Computed values

elementary step *BOC(CH₃)(CHC(CH₃)(O)) → *acac + *B over Ru(101̄5), acac: acetylacetonate; harmonic transition-state theory on rev-vdW-DF2 (remark: this method missed its lab check on barriers); decadic logarithm of the forward rate coefficient in s⁻¹ at 200 °C 4.4; decadic logarithm of the forward rate coefficient in s⁻¹ at 300 °C 5.9; decadic logarithm of the forward rate coefficient in s⁻¹ at 400 °C 6.9; log10 of the reverse rate constant in s⁻¹ at 300 °C, per site at unit coverages 6.4
surface step Rh(CH₂CHCH₂)* + O* → Rh* + CH₂CH(CH₂)O* on the Rh(211) surface; harmonic transition-state theory on rev-vdW-DF2 (remark: this method missed its lab check on barriers); base-10 logarithm of the per-site forward rate constant in s⁻¹ at 200 °C and unit coverages -8.2; base-10 logarithm of the per-site forward rate constant in s⁻¹ at 300 °C and unit coverages -4.7; base-10 logarithm of the per-site forward rate constant in s⁻¹ at 400 °C and unit coverages -2.2; log10 of the reverse rate constant in s⁻¹ at 300 °C, per site at unit coverages 8.0